Na3Tl(PO4)2 [C2/m]; r2SCAN; electronic permittivity by r2SCAN 2.98
rubidium nickel chloride (Rb2NiCl6) [#164]; r2SCAN; electronic permittivity by r2SCAN 4.34
mercury rhodium tantalum oxide (Hg2RhTaO6) [#148]; r2SCAN; electronic permittivity by r2SCAN 8.11
lithium palladium oxide (Li2Pd3O7) [#12]; r2SCAN; electronic permittivity by r2SCAN 7.24
Bi2RbIF6 [#65]; r2SCAN; electronic permittivity by r2SCAN 3.47
NaBaAsO4 [P3m1]; r2SCAN; electronic permittivity by r2SCAN 2.93
LiBH4 [P21]; r2SCAN; electronic permittivity by r2SCAN 2.48
NaHSO4 [#9]; r2SCAN; electronic permittivity by r2SCAN 2.18
LiAg3Bi2O6 [C2]; r2SCAN; electronic permittivity by r2SCAN 6.42
RbAlSe2O8 [#2]; r2SCAN; electronic permittivity by r2SCAN 2.47
Hg3S2F2 [#199]; r2SCAN; electronic permittivity by r2SCAN 5.38
LiLuO2 [Pnma]; r2SCAN; electronic permittivity by r2SCAN 3.61
RbSrBi intermetallic [#129]; r2SCAN; electronic permittivity by r2SCAN 6.03
cesium gold oxide (Cs3AuO3) [#12]; r2SCAN; electronic permittivity by r2SCAN 3.79
Bi2TeO6 [#14]; r2SCAN; electronic permittivity by r2SCAN 5.45
Ba2GaTaO6 [Fm-3m]; r2SCAN; electronic permittivity by r2SCAN 4.49